Compound, System, Functional, Remark, Result
amorphous InGaZnO4, "In atom (bonded to 6 O at 2.11 to 2.41 Å), defect-free, quenched sample 3", r2SCAN, "such values missed their lab check, which had only other elements; a learned potential made the glass; the sign means little, as η is near 1", ¹¹⁵In quadrupolar coupling constant C_Q -223 MHz; η (EFG) 0.93
a-In–Ga–Zn–O with cation ratio In:Ga:Zn = 3:1:2, "In atom (bonded to 5 O; 2.17 Å from the defect) at an O vacancy (charge +2; the missing O was bonded to 2 In and 1 Ga; nearest metals In at 2.2 Å, In at 2.5 Å, Ga at 3.0 Å, Ga at 3.1 Å and In at 3.3 Å)", LAK on r²SCAN geometries, "such values missed their lab check, which had only other elements; a learned potential made the glass; includes a lasting rearrangement of the glass", ¹¹⁵In quadrupolar coupling constant C_Q -334 MHz
a-In–Ga–Zn–O with cation ratio In:Ga:Zn = 1:1:4, "In atom (bonded to 5 O at 2.00 to 2.29 Å), quenched sample no. 3, free of defects", LAK on r²SCAN geometries, "such values missed their lab check, which had only other elements; a learned potential made the glass", ¹¹⁵In quadrupolar coupling constant C_Q -201 MHz
a-In–Ga–Zn–O with cation ratio In:Ga:Zn = 5:1:6, "In atom (bonded to 6 O at 2.10 to 2.25 Å), quenched sample no. 2, free of defects", LAK on r²SCAN geometries, "such values missed their lab check, which had only other elements; a learned potential made the glass", ¹¹⁵In quadrupolar coupling constant C_Q 152 MHz
non-crystalline In-Zn oxide of metal composition In:Zn = 1:3, "In atom (bonded to 6 O at 2.08 to 2.41 Å), quenched sample no. 4, free of defects", r²SCAN with semicore states, "such values missed their lab check, which had only other elements; a learned potential made the glass", ¹¹⁵In quadrupolar coupling constant C_Q 117 MHz
amorphous In-Ga-Zn oxide (In:Ga:Zn = 2:1:1), "In atom (bonded to 5 O; to 6 O without the defect; 2.36 Å from the defect) at an O vacancy (charge +2; the missing O was bonded to 3 In and 1 Zn; nearest metals In at 2.4 Å, Zn at 2.5 Å, In at 2.6 Å, In at 2.6 Å and In at 3.4 Å)", r2SCAN, "such values missed their lab check, which had only other elements; a learned potential made the glass; the sign means little, as η is near 1", ¹¹⁵In quadrupolar coupling constant C_Q -258 MHz; η (EFG) 0.94
a-In–Ga–Zn–O with cation ratio In:Ga:Zn = 1:1:2, "In atom (bonded to 5 O and 1 H; to 5 O without the defect; 1.95 Å from the defect) at an O vacancy holding one H (charge +1; as H on metal; the missing O was bonded to 1 In and 2 Zn; nearest metals Zn at 1.8 Å, In at 2.0 Å, Zn at 2.8 Å, Zn at 2.9 Å and Zn at 3.0 Å)", HSE06 on r²SCAN geometries, "such values missed their lab check, which had only other elements; a learned potential made the glass", ¹¹⁵In quadrupolar coupling constant C_Q 265 MHz
non-crystalline In-Ga oxide of metal composition In:Ga = 1:1, "In atom (bonded to 6 O; 2.75 Å from the defect) at an O vacancy holding one H (charge +1; as H on metal; the missing O was bonded to 3 In and 1 Ga; nearest metals Ga at 1.9 Å, In at 2.2 Å, In at 2.5 Å, In at 2.8 Å and In at 3.2 Å)", HSE06 on r²SCAN geometries, "such values missed their lab check, which had only other elements; a learned potential made the glass", ¹¹⁵In quadrupolar coupling constant C_Q -197 MHz